Formula & Space group & System & Theory & Remark & Result \\
\hline
rhombohedral lanthanum aluminum oxide & R-3c & vacancy-silicon pair (VO–SiAl), charge +1, atom: O with 1 Si at 1.83 Å, 1 Al at 1.99 Å and 4 La at 2.58 to 2.80 Å, 1.8 Å from the defect & r²SCAN ΔSCF & such values missed their lab check & O 1s binding energy shift with respect to the pristine bulk 0.38 eV; initial-state O 1s binding-energy shift with respect to the pristine crystal 0.62 eV; core-hole screening component of the oxygen 1s XPS chemical shift vs. the defect-free crystal -0.24 eV \\
o-phase Hf0.5Zr0.5O2(100) on an amorphous Al2O3 layer & - & O atom (bonded to 1 Al at 1.77 Å, 1 Hf at 2.10 Å and 1 Zr at 2.10 Å; 4.8 Å from the defect's centre; 0.1 Å into the orthorhombic Hf0.5Zr0.5O2 from the interface) at interstitial O (charge -2; 3.4 Å into the amorphous Al2O3 from the interface) in a stack & PBEsol ΔSCF on HSE06 geometries & atoms' shifts narrowly missed their lab check; one small model of the interface; the alloy is an ordered stand-in; includes a wider rearrangement of the stack; a lower structure may be missing & O 1s CLS referenced to the mean line inside the orthorhombic Hf0.5Zr0.5O2 without the defect -0.29 eV; ground-state part of the O 1s core-level binding-energy shift vs. the average line in pristine orthorhombic Hf0.5Zr0.5O2 -0.73 eV; O 1s core-level shift due to final-state effects, taking as reference the mean line inside the defect-free orthorhombic Hf0.5Zr0.5O2 film 0.44 eV \\
amorphous In-Ga-Zn-O (In:Ga:Zn = 5:1:6) & - & O atom (neighbours In at 2.03 Å (which has 5 O), In at 2.08 Å (3 O), In at 2.09 Å (5 O); 2.55 Å from the defect) at an O vacancy (charge 0; the missing O was bonded to 3 In; nearest metals In at 1.5 Å, In at 2.2 Å, In at 2.6 Å, In at 3.5 Å and Zn at 3.5 Å) & LAK ΔSCF on r²SCAN geometries & not checked against measurements; a learned potential made the glass; includes a lasting rearrangement of the glass & oxygen 1s core-level binding energy minus its mean value in the film without defects -0.33 eV \\
Al2O3 on Si(001) & - & O atom (bonded to 3 Al at 1.79 to 1.85 Å; 2.3 Å from the defect's centre; 2.7 Å into the amorphous Al2O3 from the interface) at an O vacancy (charge +2; 2.8 Å into the amorphous Al2O3 from the interface) in a stack & PBEsol ΔSCF on HSE06 geometries & atoms' shifts narrowly missed their lab check; one small model of the interface; includes a wider rearrangement of the stack & core-level shift (CLS) of O 1s from its mean binding energy inside the pristine (defect-free) amorphous Al2O3 1.10 eV; O 1s ΔBE (initial-state part, ref. mean BE inside a-Al2O3 without the defect) 1.27 eV; ΔBE(O 1s), final-state component, w.r.t. avg. BE inside defect-free a-Al2O3 -0.17 eV \\
Si(110)–SiO2 interface & - & O atom (bonded to 1 Si at 1.61 Å and 1 As at 1.77 Å with an angle of 150°; bonded to the added As; 1.9 Å into the amorphous SiO2 from the interface) at a Si dangling bond (backed by two O and one Si) with As in place of the Si (charge 0; 1.5 Å into the amorphous SiO2 from the interface) in a stack & HSE06 ΔSCF & atoms' shifts narrowly missed their lab check; one small model of the interface & O 1s CLS vs. the same atom with the defect absent -0.57 eV \\
non-crystalline In-Ga oxide of metal composition In:Ga = 1:5 & - & O atom (of those within 4 Å) whose 1s level changes most at interstitial H (charge -1) & r²SCAN ΔSCF & not checked against measurements; a learned potential made the glass; without the cell's charged background, about 0.2 eV higher per unit of positive charge; some sites include a lasting rearrangement of the glass; most sites probably have a lower form & ΔBE(O 1s) vs. the defect-free film's O mean, avg. of the 5 sites bonded to 1 In + 3 Ga -0.22 eV \\
SiO2/Si0.75Ge0.25(001) stack with the Si0.75Ge0.25 coherently strained to silicon & - & O atom (bonded to 2 Si at 1.61 to 1.67 Å with an angle of 131°; 3.1 Å from the defect's centre; 1.5 Å into the amorphous SiO2 from the interface) at a Si dangling bond (backed by two Si and one Ge, a centre of the Pb family) (charge -1; 0.7 Å into the Si0.75Ge0.25 from the interface) in a stack & PBEsol ΔSCF on HSE06 geometries & atoms' shifts narrowly missed their lab check; one small model of the interface; the alloy is an ordered stand-in & O 1s CLS vs. the same atom with the defect absent -0.58 eV; initial-state term of ΔE_B(O 1s) relative to the same atom in the defect-free model -0.54 eV; final-state contribution to the O 1s core-level shift relative to the same atom without the defect -0.04 eV \\
bilayer of a-SiO2 on top of a-InGaZnO4 & - & O atom (bonded to 1 H at 0.97 Å, 1 Ga at 1.89 Å and 1 In at 2.22 Å; bonded to the added H; 6.3 Å into the amorphous InGaZnO4 from the interface) at C on O's site with added H (charge +7; 4.5 Å into the amorphous InGaZnO4 from the interface) in a stack & r²SCAN ΔSCF on HSE06 geometries & atoms' shifts narrowly missed their lab check; one small model of the interface; includes a wider rearrangement of the stack; an unsure alignment; atoms move off their sites & core-level shift (CLS) of O 1s from its mean binding energy inside the pristine (defect-free) amorphous InGaZnO4 1.99 eV \\
a-Al2O3/β-Ga2O3(-201) & - & O atom (bonded to 1 H at 0.97 Å and 3 Ga at 2.04 to 2.17 Å; bonded to the added H; 0.7 Å into the β-Ga2O3 from the interface) at interstitial H (charge +1; 0.1 Å into the amorphous Al2O3 from the interface) in a stack & r²SCAN ΔSCF on HSE06 geometries & atoms' shifts narrowly missed their lab check; one small model of the interface; the glass has partly ordered & O 1s CLS vs. the same atom with the defect absent 2.62 eV \\
hafnium zirconate (HfZrO4) & Pc & vacancy-tungsten pair (VZr–WHf), polar orthorhombic phase, Hf and Zr in alternate (001) planes, charge 0, atom: O with 1 O at 1.49 Å and 1 Hf at 2.11 Å, 1.7 Å from the defect & PBEsol ΔSCF on r²SCAN geometries & such values missed their lab check & O 1s binding energy shift with respect to the corresponding site in the pristine bulk 1.35 eV; O 1s XPS chemical shift vs. the mean of all oxygen sites in the defect-free crystal 1.12 eV \\
amorphous Ga-Zn oxide (Ga:Zn = 1:5) & - & O atom (of a hydroxyl; neighbours Zn at 2.00 Å (which has 4 O), Zn at 2.00 Å (4 O), Zn at 2.20 Å (3 O); H at 0.994 Å; 0.99 Å from the defect) at interstitial H (charge -1; as a hydroxyl; nearest metals Zn at 2.3 Å, Zn at 2.3 Å, Zn at 2.4 Å, Zn at 2.6 Å and Zn at 2.9 Å) & LAK ΔSCF on r²SCAN geometries & a learned potential made the glass; it may ionize in a larger cell; metals trap two of the electrons, and in HSE06 such forms are almost never as stable as charge +1; includes a lasting rearrangement of the glass; without the cell's charged background, about 0.2 eV higher per unit of positive charge & oxygen 1s core-level binding energy minus its mean value in the film without defects 1.16 eV \\
amorphous In-Zn oxide (In:Zn = 1:5) & - & O atom (of a hydroxyl; neighbours Zn at 1.97 Å (which has 4 O), Zn at 2.13 Å (4 O), In at 2.30 Å (5 O); H at 1.006 Å; 1.01 Å from the defect) at interstitial H (charge -1; as a hydroxyl; nearest metals Zn at 2.3 Å, Zn at 2.3 Å, Zn at 2.5 Å, Zn at 2.5 Å and In at 2.6 Å) & r²SCAN ΔSCF & a learned potential made the glass; it may ionize in a larger cell; metals trap two of the electrons, and in HSE06 such forms are almost never as stable as charge +1; without the cell's charged background, about 0.2 eV higher per unit of positive charge & oxygen 1s core-level binding energy minus its mean value in the film without defects 1.41 eV \\
amorphous In-Ga-Zn oxide (In:Ga:Zn = 3:2:1) & - & O atom (neighbours Ga at 1.91 Å (which has 4 O), Ga at 2.02 Å (6 O), In at 2.16 Å (4 O), In at 2.29 Å (6 O); 2.45 Å from the defect) at interstitial H (charge -1; as H on metal; nearest metals Ga at 1.7 Å, In at 2.1 Å, In at 2.1 Å, In at 2.9 Å and Ga at 3.2 Å) & r²SCAN ΔSCF & not checked against measurements; a learned potential made the glass; usually not the lowest form at this charge; without the cell's charged background, about 0.2 eV higher per unit of positive charge & oxygen 1s core-level binding energy minus its mean value in the film without defects 0.13 eV \\
amorphous In-Ga-Zn oxide (In:Ga:Zn = 1:1:2) & - & O atom (neighbours Ga at 1.83 Å (which has 4 O), Zn at 1.89 Å (3 O), In at 2.11 Å (5 O); 3.67 Å from the defect) at an O vacancy (charge +2; the missing O was bonded to 1 In and 2 Zn; nearest metals Zn at 2.0 Å, Zn at 2.4 Å, In at 2.7 Å, Ga at 3.1 Å and Ga at 3.5 Å) & r²SCAN ΔSCF & not checked against measurements; a learned potential made the glass; without the cell's charged background, about 0.2 eV higher per unit of positive charge & oxygen 1s core-level binding energy minus its mean value in the film without defects 0.37 eV \\
non-crystalline In-Ga oxide of metal composition In:Ga = 3:1 & - & O atom (neighbours Ga at 1.86 Å (which has 5 O), In at 2.15 Å (6 O), In at 2.15 Å (6 O), In at 2.27 Å (6 O)), pristine structure from quench run 6 & LAK ΔSCF on r²SCAN geometries & not checked against measurements; a learned potential made the glass & oxygen 1s core-level binding energy minus its mean value in the film without defects 0.16 eV \\
hydroxylated (-111) face of monoclinic-phase ZrO2 bearing 4.5 bridging OH groups per square nanometer & - & O atom (in C4H13HfN2O; bonded to H and Hf, and to Zr of the surface) of the adsorbed product of the step O-Hf(NMe2)3* + H2O → O-Hf(NMe2)2(OH)* + HNMe2 (earlier: Hf(NMe2)4 binds at O-H and loses NMe2 as HNMe2), at a coverage of 0.75/nm² & HSE06 ΔSCF on r²SCAN+rVV10 geometries & not checked against measurements; the product may have lower forms & oxygen 1s core-electron binding energy shift (ΔCEBE) from O bonded to 2 H in gaseous H2O -3.04 eV \\
non-crystalline In-Zn oxide of metal composition In:Zn = 2:1 & - & O atom (of a hydroxyl; neighbours Zn at 2.00 Å (which has 4 O), Zn at 2.08 Å (5 O), In at 2.30 Å (6 O); H at 0.976 Å; 0.98 Å from the defect) at interstitial H (charge -1; as a hydroxyl; nearest metals Zn at 2.4 Å, Zn at 2.5 Å, In at 2.7 Å, In at 2.8 Å and In at 3.0 Å) & HSE06 ΔSCF on r²SCAN geometries & a learned potential made the glass; metals trap two of the electrons, and in HSE06 such forms are almost never as stable as charge +1; includes a lasting rearrangement of the glass; without the cell's charged background, about 0.2 eV higher per unit of positive charge & oxygen 1s core-level binding energy minus its mean value in the film without defects 1.13 eV \\
amorphous In-Ga-Zn oxide (In:Ga:Zn = 1:1:4) & - & O atom (neighbours Zn at 1.94 Å (which has 4 O), Zn at 2.02 Å (4 O), Zn at 2.13 Å (3 O), In at 2.15 Å (5 O); 2.59 Å from the defect) at an O vacancy (charge 0; the missing O was bonded to 1 In and 3 Zn; nearest metals Zn at 1.5 Å, Zn at 1.6 Å, Zn at 1.6 Å, In at 2.4 Å and Zn at 3.6 Å) & LAK ΔSCF on r²SCAN geometries & not checked against measurements; a learned potential made the glass & oxygen 1s core-level binding energy minus its mean value in the film without defects -0.01 eV \\
metal-insulator-metal stack of monoclinic (010) HfO2 with (001) TiN electrodes & - & O atom (bonded to 3 Hf at 2.02 to 2.13 Å; 2.7 Å from the defect's centre; 4.5 Å into the monoclinic HfO2(010) from the electrode's outer plane) at interstitial C (2.1 Å into the monoclinic HfO2(010) from the electrode's outer plane) in a stack & r²SCAN ΔSCF & atoms' shifts narrowly missed their lab check; one small model of the interface; the stack has a lower, rebuilt form; includes a wider rearrangement of the stack; atoms move off their sites; the shift's zero is unsure by a few tenths of an eV & O 1s XPS chemical shift relative to the average binding energy 3–5.5 Å from the metal electrode in defect-free monoclinic HfO2(010) -0.75 eV \\
amorphous Ga2O3 (a-Ga2O3) & - & O atom (neighbours Ga at 1.83 Å (which has 4 O), Ga at 1.87 Å (4 O), Ga at 1.91 Å (5 O); 3.2 Å from the defect) at an O vacancy (charge +2; the missing O was bonded to 3 Ga; nearest metals Ga at 1.8 Å, Ga at 2.1 Å, Ga at 2.4 Å, Ga at 2.8 Å and Ga at 3.3 Å) & r²SCAN ΔSCF & not checked against measurements; a learned potential made the glass; the structure isn't a minimum in HSE06; includes a lasting rearrangement of the glass; without the cell's charged background, about 0.2 eV higher per unit of positive charge & oxygen 1s core-level binding energy minus its mean value in the film without defects 0.62 eV \\
bilayer of a-HfO2 on top of a-SiO2 & - & O atom (bonded to 1 H at 0.97 Å and 2 Hf at 2.13 to 2.23 Å; bonded to the added H; 2.2 Å into the amorphous HfO2 from the interface) at interstitial H (charge +1; 1.3 Å into the amorphous HfO2 from the interface) in a stack & r²SCAN ΔSCF on HSE06 geometries & atoms' shifts narrowly missed their lab check; one small model of the interface; includes a wider rearrangement of the stack & core-level shift (CLS) of O 1s from its mean binding energy inside the pristine (defect-free) amorphous HfO2 2.25 eV \\
amorphous InGaZnO4 (a-InGaZnO4) & - & O atom (neighbours Ga at 1.92 Å (which has 4 O), In at 2.12 Å (5 O), Zn at 2.19 Å (4 O), In at 2.29 Å (4 O); 2.54 Å from the defect) at an O vacancy holding one H (charge -1; as H on metal; the missing O was bonded to 3 In and 1 Zn; nearest metals In at 1.7 Å, Zn at 1.7 Å, In at 2.1 Å, In at 2.5 Å and Ga at 3.6 Å) & LAK ΔSCF on r²SCAN geometries & not checked against measurements; a learned potential made the glass; it may ionize in a larger cell; metals trap two of the electrons, and in HSE06 such forms are almost never as stable as charge +1; without the cell's charged background, about 0.2 eV higher per unit of positive charge & oxygen 1s core-level binding energy minus its mean value in the film without defects 0.16 eV \\
amorphous In-Ga-Zn-O (In:Ga:Zn = 4:1:1) & - & O atom (neighbours In at 2.08 Å (which has 4 O), In at 2.19 Å (5 O), In at 2.22 Å (5 O); 2.12 Å from the defect) at an O vacancy with one H 4.0 Å away (charge -1; as H on metal; the missing O was bonded to 4 In; the metals nearest to the vacant site are In at 1.7 Å, In at 1.9 Å, In at 2.0 Å, Zn at 3.7 Å and Ga at 3.8 Å) & r²SCAN ΔSCF & not checked against measurements; a learned potential made the glass; metals trap two of the electrons, and in HSE06 such forms are almost never as stable as charge +1; without the cell's charged background, about 0.2 eV higher per unit of positive charge & oxygen 1s core-level binding energy minus its mean value in the film without defects -0.82 eV \\
clean C54-TiSi2(001) slab & - & O atom (in C3CoO3; bonded to C, and to Ti of the surface; O-C 1.23 Å, O-surface Ti 2.11 Å) of reacted Co(CO)3(NO) (split into C3CoO3 (on Si and Ti), N (on Si and Ti) and O (on Si and Ti)), at a coverage of 0.64/nm² & r²SCAN ΔSCF on r²SCAN+rVV10 geometries & not checked against measurements; the thin slab distorts; the surface is metastable, as it has a lower form; other products may be lower & BE(O 1s) + Φ(adsorbate-free surface) − BE(O 1s, O bonded to C in Co(CO)3(NO) gas) -4.39 eV; O 1s BE shift, initial-state part (adsorbate-free surface WF added, reference: O bonded to C in gas-phase Co(CO)3(NO)) -1.15 eV; O 1s BE shift due to final-state effects, referenced to O bound to C in Co(CO)3(NO) vapor (WF of the adsorbate-free surface added to the BE) -3.24 eV \\
Si3N4 capped with SiO2 & - & added O atom (bonded to 2 Si at 1.62 Å with an angle of 150°; 2.4 Å into the amorphous Si3N4 from the interface) at interstitial O (charge 0; 2.4 Å into the amorphous Si3N4 from the interface) in a stack & HSE06 ΔSCF & atoms' shifts narrowly missed their lab check; one small model of the interface; atoms move off their sites; includes this model's interface dipole & core-level shift (CLS) of O 1s from its mean binding energy inside the pristine (defect-free) amorphous SiO2 -0.73 eV \\
non-crystalline In-Zn oxide of metal composition In:Zn = 1:1 & - & O atom (neighbours Zn at 1.97 Å (which has 4 O), In at 2.09 Å (4 O), In at 2.16 Å (6 O), Zn at 2.23 Å (4 O); 2.84 Å from the defect) at an O vacancy (charge 0; the missing O was bonded to 3 In; nearest metals In at 2.0 Å, In at 2.3 Å, In at 2.6 Å, Zn at 3.2 Å and Zn at 3.3 Å) & r²SCAN ΔSCF & not checked against measurements; a learned potential made the glass; it may ionize in a larger cell & oxygen 1s core-level binding energy minus its mean value in the film without defects 0.10 eV \\
bilayer of a-HfO2 on top of a-Al2O3 & - & O atom (bonded to 3 Al at 1.72 to 1.83 Å; 2.3 Å from the defect's centre; 2.6 Å into the amorphous Al2O3 from the interface) at an O vacancy (charge 0; 4.2 Å into the amorphous Al2O3 from the interface) in a stack & r²SCAN ΔSCF on HSE06 geometries & atoms' shifts narrowly missed their lab check; one small model of the interface & core-level shift (CLS) of O 1s from its mean binding energy inside the pristine (defect-free) amorphous Al2O3 0.15 eV \\
non-crystalline Ga-Zn oxide of metal composition Ga:Zn = 2:1 & - & O atom (of a hydroxyl; neighbours Ga at 1.89 Å (which has 4 O), Zn at 2.07 Å (4 O); H at 0.968 Å; 0.97 Å from the defect) at interstitial H (charge -1; as a hydroxyl; nearest metals Ga at 2.4 Å, Zn at 2.6 Å, Zn at 2.7 Å, Zn at 3.1 Å and Ga at 3.2 Å) & LAK ΔSCF on r²SCAN geometries & a learned potential made the glass; metals trap two of the electrons; without the cell's charged background, about 0.2 eV higher per unit of positive charge & oxygen 1s core-level binding energy minus its mean value in the film without defects 1.44 eV \\
bilayer of a-ZrO2 on top of a-Al2O3 & - & O atom (bonded to 2 Al at 1.80 to 1.83 Å and 1 Zr at 2.17 Å; 4.7 Å from the defect's centre; 0.1 Å into the amorphous ZrO2 from the interface) at an O vacancy (charge +2; 0.9 Å into the amorphous Al2O3 from the interface) in a stack & HSE06 ΔSCF & atoms' shifts narrowly missed their lab check; one small model of the interface; includes a wider rearrangement of the stack; atoms move off their sites & core-level shift (CLS) of O 1s from its mean binding energy inside the pristine (defect-free) amorphous ZrO2 1.35 eV \\
non-crystalline In-Ga oxide of metal composition In:Ga = 1:2 & - & O atom (neighbours Ga at 1.84 Å (which has 4 O), Ga at 1.89 Å (5 O), Ga at 1.95 Å (4 O); 3.61 Å from the defect) at an O vacancy with one H 3.6 Å away (charge -1; as H on metal; the missing O was bonded to 1 In and 2 Ga; the metals nearest to the vacant site are In at 1.5 Å, Ga at 1.7 Å, In at 2.5 Å, Ga at 3.0 Å and Ga at 3.3 Å) & LAK ΔSCF on r²SCAN geometries & not checked against measurements; a learned potential made the glass; metals trap two of the electrons, and in HSE06 such forms are almost never as stable as charge +1; without the cell's charged background, about 0.2 eV higher per unit of positive charge & oxygen 1s core-level binding energy minus its mean value in the film without defects -0.17 eV \\
SiO2 on a 4H-SiC(1-100) substrate & - & O atom (bonded to 2 Si at 1.61 to 1.62 Å with an angle of 146°; 5.2 Å from the defect's centre; 6.0 Å into the amorphous SiO2 from the other interface) at an O vacancy (charge 0; 4.6 Å into the amorphous SiO2 from the interface) in a stack & PBEsol ΔSCF on HSE06 geometries & atoms' shifts narrowly missed their lab check; one small model of the interface & core-level shift (CLS) of O 1s from its mean binding energy inside the pristine (defect-free) amorphous SiO2 0.01 eV; O 1s ΔBE (initial-state part, ref. mean BE inside a-SiO2 without the defect) -0.08 eV; ΔBE(O 1s), final-state component, w.r.t. avg. BE inside defect-free a-SiO2 0.09 eV \\
hexagonal La2O3(0001) hydroxylated to 10.0 OH groups/nm² & - & surface O atom (bonded to H and 2 La, and to Zr of the adsorbate; donating an H bond to O; 0.1 Å below the adsorbate-free surface's top heavy atom) beside the adsorbed product of the step O-H* + O-Zr(C5H5)(NMe2)2* → (O)2Zr(C5H5)(NMe2)* + HNMe2 (earlier: ZrCp(NMe2)3 binds at O-H and loses NMe2 as HNMe2), at a coverage of 0.83/nm² & r²SCAN ΔSCF on r²SCAN+rVV10 geometries & its lab check passed, but had no case like this; one of several forms of this termination; the surface is metastable, as it has a lower form; the substrate's O line converged slowly; the product may have lower forms; a little less sure, as it converged slowly & ΔE_B(O 1s) relative to the substrate line 2.55 eV; final-state (screening) contribution to the O 1s binding energy shift from the substrate line 1.18 eV \\